wurtzite AlN (P63mc), S on N's site next to a vacancy of N, charge +1, spin 1/2, about C1 symmetry, nucleus: Al with 3 N at 1.87 to 1.91 Å, 3.11 Å from the atom with the most spin
functional: DFT-HSE06
remark: the isotropic part lacks core polarization
smallest-magnitude principal value of the ²⁷Al hyperfine tensor: 175 MHz
²⁷Al principal hyperfine constant A_ii (middle in magnitude): 176 MHz
principal ²⁷Al hyperfine coupling of largest magnitude: 214 MHz

alpha-Al2O3 (R-3c), Ca on Al's site next to Si on Al's site, charge +1, spin 1/2, about C1 symmetry, nucleus: Al with 6 O at 1.85 to 1.99 Å, 1.87 Å from the atom with the most spin
functional: DFT-HSE06
remark: the isotropic part lacks core polarization
smallest-magnitude principal value of the ²⁷Al hyperfine tensor: -10.4 MHz
²⁷Al principal hyperfine constant A_ii (middle in magnitude): -12.4 MHz
principal ²⁷Al hyperfine coupling of largest magnitude: -13.0 MHz